First-principles data

crystal, space group, case, functional, remark, result, experimental value
MgScRh4, F-43m, -, r2SCAN meta-GGA, -, calculated density 8.333 g/cm^3; mean nearest-neighbor separation 2.713 Å; unit-cell edge length a 7.264 Å; average nearest-neighbor distance at the 16-coordinate Sc site 3.045 Å, -
GaB2As3, I-4m2, -, r2SCAN meta-GGA, -, calculated density 5.324 g/cm^3; mean nearest-neighbor separation 2.165 Å; unit-cell edge length a 3.560 Å; c 15.56 Å; average nearest-neighbor distance at the 4-coordinate Ga site 2.370 Å, -
Y3SbS2, Immm, -, r2SCAN meta-GGA, -, calculated density 5.203 g/cm^3; mean nearest-neighbor separation 2.812 Å; unit-cell edge length a 4.069 Å; cell length b 5.824 Å; c 12.19 Å; average nearest-neighbor distance at the 6-coordinate S site 2.850 Å, -
MgMoRh2, P4/mmm, -, r2SCAN meta-GGA, -, calculated density 9.214 g/cm^3; mean nearest-neighbor separation 2.695 Å; unit-cell edge length a 2.865 Å; c 7.157 Å; average nearest-neighbor distance at the 12-coordinate Rh site 2.757 Å, -
Cs3KH4O4, P1, -, DFT (PBEsol), -, calculated density 4.195 g/cm^3; mean nearest-neighbor separation 1.593 Å; unit-cell edge length a 5.828 Å; cell length b 6.078 Å; c 6.090 Å; Cs–neighbour distance averaged over the 11 closest atoms 3.058 Å, -
quaternary Heusler MnCoNiSn, F-43m, (001) in-plane biaxial strain of +0.5%, r2SCAN meta-GGA, -, calculated density 8.753 g/cm^3; mean nearest-neighbor separation 2.618 Å; distance from manganese to the closest atom in its first coordination shell 2.618 Å; longest Mn–neighbour distance in the first coordination sphere 2.618 Å; out-of-plane strain normal to (001) -0.554 %, -
La2CuAu, Amm2, -, r2SCAN meta-GGA, -, calculated density 8.407 g/cm^3; mean nearest-neighbor separation 3.025 Å; unit-cell edge length a 4.708 Å; cell length b 3.963 Å; c 11.40 Å; average nearest-neighbor distance at the 9-coordinate Cu site 3.110 Å, -
tetragonal perovskite lead titanate, -, uniaxial strain ε = -3.6% along [100], r2SCAN meta-GGA, -, calculated density 7.551 g/cm^3; mean nearest-neighbor separation 1.982 Å; distance from lead to the closest atom in its first coordination shell 2.474 Å; longest Pb–neighbour distance in the first coordination sphere 2.795 Å; average strain perpendicular to the loading direction 3.043 %, unstrained PbTiO3 (P4mm): density 7.9 g/cm³ (single crystal)
AuAlTe2, I-42d, -, r2SCAN meta-GGA, -, calculated density 6.627 g/cm^3; mean nearest-neighbor separation 2.668 Å; unit-cell edge length a 6.264 Å; c 12.24 Å; average nearest-neighbor distance at the 4-coordinate Al site 2.644 Å, -
NaAlO2, P41212, -, r2SCAN meta-GGA, -, calculated density 2.739 g/cm^3; mean nearest-neighbor separation 1.889 Å; unit-cell edge length a 5.308 Å; c 7.055 Å; average nearest-neighbor distance at the 4-coordinate Na site 2.332 Å, "NaAlO2 (orthorhombic, Pna21): density 2.754 g/cm³"
Lu4Te3S3, Pm, -, HSE06 hybrid DFT, -, calculated density 6.655 g/cm^3; mean nearest-neighbor separation 2.736 Å; unit-cell edge length a 7.056 Å; cell length b 4.083 Å; c 10.60 Å; conventional-cell β 105.6 °, -
Mn3Ir, Pm-3n, -, r2SCAN meta-GGA, not the ground state, calculated density 9.882 g/cm^3; mean nearest-neighbor separation 2.539 Å; unit-cell edge length a 4.932 Å; average nearest-neighbor distance at the 14-coordinate Mn site 2.866 Å, "Mn3Ir (L12 (AuCu3 type), Pm-3m): density 11070 kg/m³"